Simulation summary

compound, space group, case, method, remark, result
heterobilayer with GaS on top of polar CuInP2S6, -, "commensurate √3×√3/1×1 stack, 30° relative rotation, matching strain applied to the polar layer, its dipole moment directed away from GaS, which faces its copper-free side", rev-vdW-DF2, not checked against measurements; this method probably binds layers somewhat too strongly, interlayer binding energy E_b 15.72 meV/Å²
cubic platinum dialuminide, "Fm-3m, #225", "CaF2-type, tensile loading along [100] at a fixed hydrostatic tensile stress of 2 GPa, remaining stresses relaxed, σ and ε referenced to the hydrostatic state", r2SCAN meta-GGA, past the first instability in r2SCAN, transverse strain ε_[010] under an applied tensile strain of 55% -11.9 %; transverse strain ε_[010] under an applied tensile strain of 57.5% -12.1 %; transverse strain ε_[010] under an applied tensile strain of 60% -12.3 %
"MgZnO2 (Pmc2₁) with Cl replacing 1.56% of the O atoms, a dopant density of 6.6×10²⁰ cm⁻³", -, "ordered alloy, periodic array of neutral dopants, site beside 2 Mg and 2 Zn, at the undoped r2SCAN lattice, site symmetry m, no spin-orbit coupling", TASK on r²SCAN geometries, "the same calculation in HSE06 missed its lab check; another form is close in energy, and other methods may prefer it", "a-axis optical mass m*_opt (undoped host, rigid bands, same electron concentration) 0.446 m0; b-axis optical effective mass of the pure host with the Fermi level rigidly shifted to give the same electron density 0.473 m0; electron optical mass parallel to c for the rigid-band host at equal carrier concentration 0.458 m0"
B substituting for Si at the metastable form of the coincidence interface of C54 TiSi2(001) with N-terminated TiN(111), -, "Si-site substitutional, d = 0.7 Å from the interface plane, solute density 1 per 1.38 nm², commensurate at 7:19 surface cells, rotated through 4.2°, TiN lattice strained by -3.1% and -3.6%, axes labelled so a < b < c", r2SCAN meta-GGA, "not checked against measurements; an idealized interface, with no sites tried inside the TiN; the clean interface may be only metastable; the solute relaxes over 1 Å off that site", "segregation energy E_seg (zero: solute substituting in bulk TiSi2, negative: bound) -1.59 eV"
amorphous Hf2Si2O5N2, -, "reaction Si-O + HCl → Si-Cl + H-O of one molecule with one Si-O bond, at one 1.58 Å bond picked for a low transition state, with the attacked Si bonded to 4 O, and the leaving O to 1 Si and 1 Hf at an angle of 139° to the bond", PBE0-D3(BJ) on r²SCAN+rVV10 geometries, the same calculation in r2SCAN+rVV10 missed its lab check on reaction energies; a learned potential made the glass; other bonds change too; the search is unsure in glasses with a metal; the molecule splits at another bond first; the attacked bond doesn't fully break, ΔE_r with respect to the isolated gas molecule and the empty glass host (exothermic if < 0) 0.42 eV
"RuAl(110)/SiO2(0001) coincidence interface (α-quartz, O-terminated), Cl on Ru site", -, "one solute per 1.26 nm² of interface, lattice-matched at 10:6 surface cells with a 0° twist, mismatch strain of 1.1% and -1% taken up by SiO2", DFT (PBEsol), "not checked against measurements; an idealized interface, with no sites tried inside the SiO2; the partner has distorted; the interface was relaxed in a higher electronic state; the solute relaxes over 1 Å off that site", "segregation energy at the most stable site, relative to a substitutional site in bulk RuAl (negative = favorable segregation) -4.84 eV"
"Si-H bond scission in SiH(NH2)2-H by HF2⁻ in aqueous solution, as a model of hydrogen-rich nitride or polysilazane", -, "associative alternative to the lowest reaction path identified, at 1 M etchant with 3 more explicit waters", ωB97M-V/SMD//B3LYP-D4, this method missed its lab check, maximum Gibbs energy rise from the reactants or any minimum to a later transition state at 25 °C 100.2 kJ/mol
pristine Mo(110), -, "band of the Si-F stretch of F bonded to Si (one mode per cell) at the reacting site before the step F* + SiF3* → SiF4 (earlier: SiF4 dissociates at its bond to F), cell area 1.1 nm²", r²SCAN+rVV10, not checked against measurements, surface-normal component of the infrared intensity per cell 85 km/mol
"initially bare CoSi2(111), ending in a Si-Co-Si trilayer, after adsorbing 16.4 S per nm²", -, "reaction H2S(g) → S(surface) + H2(g), 1.10 nm² cell", RPBE//r²SCAN+rVV10, "not checked against measurements; a rebuilt layer, which a real surface needn't reach", mean differential reaction energy over the range from zero to this coverage -0.45 eV
trigonal divanadium nitride, "P-31m, #162", "F at a vacancy trap on the V sublattice, F coordinated by 3 V and 1 N", PBEsol on rescaled r²SCAN geometries, not checked against measurements, "interstitial F–vacancy binding energy without zero-point correction (positive = attractive) 2.15 eV; zero-point-corrected vacancy binding energy E_bind of interstitial F (ZPE from r2SCAN, positive when binding is favorable) 2.15 eV"
a-InGaZnO4 obtained at a quenching rate of 270 K ps⁻¹, -, "O atom (neighbours Zn at 1.91 Å (which has 4 O), In at 2.11 Å (5 O), In at 2.15 Å (3 O); 3.48 Å from the defect) at an O vacancy with one H 4.0 Å away (charge -1; as H on metal; the missing O was bonded to 2 In and 1 Ga; the metals nearest to the vacant site are Zn at 1.7 Å, In at 2.0 Å, In at 2.5 Å, Zn at 3.0 Å and Ga at 3.5 Å)", HSE06 ΔSCF on r²SCAN geometries, "not checked against measurements; a learned potential made the glass; it may ionize in a larger cell; metals trap two of the electrons, and in HSE06 such forms are almost never as stable as charge +1; without the cell's charged background, about 0.2 eV higher per unit of positive charge", ΔE_B(O 1s) with respect to the pristine-film O average -1.56 eV
non-crystalline Ga-Zn oxide of metal composition Ga:Zn = 2:1, -, "Ga atom (bonded to 4 O; 3.31 Å from the defect) at an O vacancy holding one H (charge +1; as H on metal; the missing O was bonded to 2 Ga and 2 Zn; nearest metals Ga at 1.7 Å, Ga at 2.2 Å, Zn at 2.5 Å, Zn at 2.5 Å and Zn at 2.9 Å)", r2SCAN meta-GGA, such values missed their lab check; a learned potential made the glass, C_Q (e²qQ/h) of ⁷¹Ga 14.3 MHz; η (EFG) 0.09
N out-diffusion at Al-terminated RuAl(100), -, "θ_N = 5.6 nm⁻² (4 atoms/cell), least-bound atom, IS: lowest minimum at depth 2.15–4.3 Å, FS: lowest subsurface minimum at depth ≤ 2.15 Å, rest of the adlayer still adsorbed", rev-vdW-DF2 + harmonic transition-state theory, not checked against measurements, base-10 logarithm of the rate constant in s⁻¹ at 200 °C -6.0; base-10 logarithm of the rate constant in s⁻¹ at 300 °C -2.7; base-10 logarithm of the rate constant in s⁻¹ at 400 °C -0.4
reaction NiCp(NO)* → Ni(NO)* + (Cp)* on Si-terminated NiSi2(111) precovered with 7.8 Cl per nm², -, surface cell area 1.15 nm², optB88-vdW//rev-vdW-DF2, "the same calculation in rev-vdW-DF2 missed its lab check on clean surfaces' barriers; the surface itself rearranges; the layer rearranges into a higher form than its reference, and a lower one may exist; the clean surface was searched harder than the layer; only an estimate, as no saddle converged; it binds differently on the clean surface", "transition-state destabilization relative to the clean surface, both energies referenced to the gas (positive = less stable) 1.84 eV"
pristine (0001) face of the α polymorph of Al2O3, -, "ordered monolayer of the phosphonic acid C7H9O3P (R-PO(OH)2 → RPO3H* + H*, R = benzyl, H* on a surface anion), grafting density 3.41 molecules/nm², 2 per simulation cell", r²SCAN+rVV10 on rev-vdW-DF2 geometries, "this kind of calculation missed its lab check; such changes were mostly too negative; protons moved, so the layer isn't quite the equation's product; includes a rearrangement of the surface", "surface-dipole contribution to the work function change on coating (vacuum-level step, no band bending) -0.17 eV"
RhCl3 adsorbed on Si-terminated MnP-type RhSi(011) (axes b < a < c) precovered with 12.6 Si per nm², -, 1.58 nm² cell, rev-vdW-DF2, "the surface itself rearranges; the layer rearranges into a higher form than its reference, and a lower one may exist; it may split as it lands; the search may have missed a lower arrangement of the layer", net adsorbate charge (Bader partitioning of the electron density) -2.40 e; ΔΦ_ads 0.40 eV; highest harmonic wavenumber of the adsorbate 315 cm^-1
the transition state of the gas-phase ligand exchange Pt(CH2CHCH2)2 + Si2H6 → PtH(CH2CHCH2) + CH2CHCH2SiH2SiH3, -, "singlet path, step 2 of 2", ωB97X-D3(BJ), -, Si–C distance (bond formed in the reaction) 2.18 Å; Mayer bond order (MBO) of the Si–C bond created during the reaction 0.62
non-crystalline In-Ga oxide of metal composition In:Ga = 1:5, -, "O atom (neighbours Ga at 1.78 Å (which has 4 O), Ga at 1.79 Å (4 O); 3.26 Å from the defect) at an O vacancy (charge 0; the missing O was bonded to 1 In and 2 Ga; nearest metals Ga at 1.4 Å, In at 2.0 Å, Ga at 2.7 Å, Ga at 2.9 Å and Ga at 3.3 Å)", r²SCAN with half a core hole, such values missed their lab check; a learned potential made the glass, oxygen K-edge absorption threshold shift ΔE relative to the same atom in the absence of the defect -0.84 eV; shift of the intensity-weighted mean energy of the O K-edge absorption vs. the same atom with the defect absent -0.09 eV
pristine GaN(10-10), -, "ordered monolayer of the amine C8H19N (R-NH2 → RNH2*, R = octyl), grafting density 3.04 molecules/nm², 1 per simulation cell", optB88-vdW on rev-vdW-DF2 geometries, "not checked against measurements; protons moved, so the layer isn't quite the equation's product", grafting energy per molecule from the vapour onto the ungrafted surface (favourable when negative) -3.01 eV
cubic Y2O3, Ia-3, "N on O's site next to a vacancy of Y, charge -3, spin 1/2, on the Y site with 6 O at a mean 2.28 Å, about C1 symmetry, nucleus: O with 4 Y at 2.27 to 2.29 Å, 3.15 Å from the atom with the most spin", HSE06 hybrid DFT, -, ¹⁷O principal hyperfine coupling constant (smallest in magnitude) -0.47 MHz; oxygen-17 hyperfine interaction tensor eigenvalue with the middle absolute value -0.70 MHz; largest-magnitude principal value of the ¹⁷O hyperfine tensor -4.08 MHz; A_iso^core(¹⁷O) 0.76 MHz
single Y atom on freestanding 1H-phase MoSe2 monolayer with both Se atoms removed from each of two neighbouring columns, -, -, r²SCAN+rVV10, "not checked against measurements; a trap on the path costs more to leave; the highest hop lies on one face, not in the crossing; leaving the opening costs more", out-of-plane migration barrier through the layer from the landing site 0.74 eV
reaction Sc(acac)3(g) + 1/2 Si2H6(g) → ScSi(s) + 9/4 CH3C(O)CHCCH2(g) + 15/4 CO(g) + 21/4 H2(g), -, acac: acetylacetonate, r²SCAN+rVV10//rev-vdW-DF2, "this method missed its lab check, putting depositions too far uphill", ΔE_el for the reaction 15.88 eV; Gibbs free energy of reaction at 200 °C and 1 bar partial pressure of each gas 7.69 eV; Gibbs free energy of reaction at 300 °C and 1 bar partial pressure of each gas 6.25 eV; Gibbs free energy of reaction at 400 °C and 1 bar partial pressure of each gas 4.82 eV
"freestanding (010)-oriented ZrO2 thin film 6 cation layers thick, cut from the ferroelectric orthorhombic Pca2_1 phase", -, "polar axis along c, 2×1 supercell, clean surfaces, 2 Al substituting for Zr in the second cation layer, 1 O vacancy, both per 54 Å² supercell", one-shot HSE06 on r²SCAN+rVV10 orbitals and geometries, the same calculation in r2SCAN+rVV10 missed its lab check; the doped film is only metastable with the dopants in the middle; includes a rearrangement of a face with the dopants in the middle, segregation energy relative to the film center (negative = favorable) -0.076 eV per Al
C vacancy with added 3 H near the interface of SiO2 on the polar faces of 4H-SiC, -, "distance from interface 1 3.8 Å, within 4H-SiC, (0001) Si-face in contact with SiO2", HSE06 hybrid DFT, one site in one model; this method missed its lab check, "isotropic C-13 HFC of the atom with the most spin, q = +2 70.6 MHz"